First-principles data

elemental iron, (111)-oriented film, ≈7 Å thick, Fe → Ru substitution at the outermost Fe sites / PBEsol / calculated band gap 0.00 eV
Y2ScIn3Al2N8 [Pm] / r²SCAN / calculated band gap 1.95 eV
Pt3S2Se4 [C2/m] / r²SCAN+rVV10 / calculated band gap 0.00 eV
SnWS2Se2, sheet / optB86b-vdW / calculated band gap 0.00 eV